- MgVI4, neutral iodine-on-vanadium antisite defect (I_V) in a sheet, 36-atom cell, μi = μi(pure element): GGA-PBEsol energy of formation 2.3 eV
- LaRhGe (I41md), (110) surface, d_slab = 6.1 Å: HISS+SOC density of states within about 0.2 eV of the Fermi energy 0.433 states/eV per atom
- Li2OsCl6 (R-3): LDA density of states within about 0.4 eV of the Fermi energy 0.511 states/eV per atom, spin polarisation near the Fermi level -58.83 %, largest on-site spin moment 1.374 Bohr magnetons
- SrYBS4 (P21/m), neutral sulfur vacancy (V_S) (site 2 of 3), supercell of 28 atoms: HSE (remark: doubtful) calculated max. energy gap near EF 1.365 eV
- Sc8C5 (C2/m), neutral carbon vacancy (V_C) (site 1 of 3), 26-atom cell, Sc-rich growth conditions: LDA (remark: doubtful: it includes the strain energy of another functional's geometry) energy of formation -0.6 eV
- Ag4Al3 (C2/m): EAM (force field) average volume per atom 17 Å³/atom
- Ca2CuFeO3S (P4/nmm): r²SCAN net magnetization 0.6 μB per atom
- Ag4Cu (P4/mmm), (110) surface, d_slab = 8.0 Å: GGA-PBEsol (remark: doubtful) density of states within about 0.2 eV of the Fermi energy 0.288 states/eV per atom